Zn12Ag3Ti (P4/mmm), point defect Cd_Ag (site 1 of 2), 1 out of 6 by GGA-PBEsol → ΔE_sub 0.56 eV
Co2Al5 (P63/mmc), Pb substituting for Al (next to 6 Al and 6 Co), 1 in 20 by GGA-PBEsol → ΔE_sub 3.30 eV
AgMgSr2 (Fm-3m), point defect Ba_Sr, 1 out of 16 by r²SCAN → ΔE_sub 0.02 eV
T′-CuLa2O4 (I4/mmm), point defect Si_O (6-fold site), 1 out of 20 by r²SCAN (remark: doubtful: the cell's symmetry or starting geometry may have kept it from a lower structure) → ΔE_sub 3.69 eV
AlScGe (P4/nmm), point defect Ta_Sc, 1 out of 8 by revTPSS (remark: doubtful: it includes the strain energy of another functional's geometry) → ΔE_sub 1.30 eV
Si (Ia-3), point defect Cd_Si, 1 out of 64 by rev-vdW-DF2 (remark: doubtful: it includes the strain energy of another functional's geometry) → ΔE_sub 1.37 eV
GaSrSiH (P3m1), point defect Ge_Ga, 1 out of 9 by GGA-PBEsol (remark: doubtful) → ΔE_sub 0.82 eV
VFeO4 (Pnc2), point defect Pb_Fe, 1 out of 4 by r2SCAN+rVV10 (remark: not the ground state; doubtful: it includes the strain energy of another functional's geometry) → ΔE_sub 2.10 eV
Zr5Te6 (P-3m1), Cl substituting for Te (site 1 of 3), 1 in 18 by GGA-PBEsol → ΔE_sub -0.11 eV
hcp Ti, point defect Zn_Ti, 1 out of 36 by GGA-PBEsol → ΔE_sub -0.35 eV
SnPb2MgS4 (P-1), point defect Bi_Mg, 1 out of 4 by optB88-vdW (remark: doubtful) → ΔE_sub 2.60 eV
Hf2TaS5Te (P3m1), P substituting for S (site 4 of 5), 1 in 20 by PET-MAD-S 1.6 (machine-learned potential) (remark: doubtful: it includes the strain energy of another functional's geometry) → ΔE_sub 2.52 eV
BiIn (P4/nmm), point defect As_Bi, 1 out of 16 by AM05 (remark: doubtful: it includes the strain energy of another functional's geometry) → ΔE_sub 0.17 eV
AgPt3 (P-6m2), point defect Cu_Ag, 1 out of 9 by r2SCAN+SOC (remark: doubtful: it includes the strain energy of another functional's geometry) → ΔE_sub -0.09 eV
spinel Ga2ZnO4, point defect Pb_Ga, 1 out of 8 by r²SCAN → ΔE_sub 4.81 eV
SnCdCu2S2Se2 (C2), point defect As_Se, 1 out of 8 by r2SCAN+SOC (remark: doubtful: it includes the strain energy of another functional's geometry) → ΔE_sub 1.09 eV
D022 Al3Ta, point defect Sb_Al (site 1 of 2), 1 out of 27 by r²SCAN → ΔE_sub 2.45 eV
AuPd3Ca2Si4 (P-4m2), point defect Cd_Au, 1 out of 4 by rVV10 (remark: doubtful: it includes the strain energy of another functional's geometry) → ΔE_sub 0.83 eV
TiS2 (I4_1/amd), point defect Ru_Ti, 1 out of 8 by WC (remark: doubtful: it includes the strain energy of another functional's geometry) → ΔE_sub 3.38 eV
Hf2PdCu (P4/mmm), Sc substituting for Hf, 1 in 16 by MACE-MPA-0 (machine-learned potential) → ΔE_sub -0.44 eV
Rb2AgBr3 (Pnma), Hg substituting for Ag, 1 in 8 by GGA-PBEsol (remark: doubtful) → ΔE_sub 0.66 eV
tetragonal V2ZnO4, point defect Cr_V, 1 out of 8 by r²SCAN (remark: doubtful: the run may have ended in a false, metastable or unconverged electronic or spin state) → ΔE_sub 0.17 eV
MgInGaO4 (Imma), Zn substituting for In, 1 in 4 by SevenNet-l3i5 (machine-learned potential) → ΔE_sub 1.70 eV
SrPdF4 (I4/mcm), K substituting for Sr, 1 in 4 by HSE → ΔE_sub 5.51 eV